Computed values

With LDA, we obtain for NbS₂ (space group No. 194) (remark: doubtful) a density of states within about 0.4 eV of the Fermi energy of 0.677 states/eV per atom.